Calculated properties

Within DD-RSH-CAM with spin-orbit coupling, ordered Mg0.25Cd0.75S (P-43m) is found to have a computed difference between the lowest direct and fundamental band gaps (E_dir − E_g) in DD-RSH-CAM of 0.00 eV.
Within DFT-r2SCAN, interstitial F in alpha-SrSiO3 (C2/c) is found to have an interstitial fluorine binding energy of 0.80 eV, a volume occupied by a single inserted F atom of 9.0 Å^3 and a Δμ_tot of the cell upon incorporation of a single F atom of 1 μB.
ordered BeSn0.5Ge0.5P2 (I-4) was studied in DFT-HSE06, where its computed energy band gap equals 1.61 eV.
2-manganese tetraphosphide (P-1) was studied in DFT-r2SCAN, where its ε_∞ (r2SCAN) equals 16.79.